First-principles data

formula & space group & case & functional & largest shift of a host atom [Å] \\
\hline
PdCu$_3$ & #194 & neutral hydrogen interstitial, 24-atom supercell & r²SCAN & 0.046 \\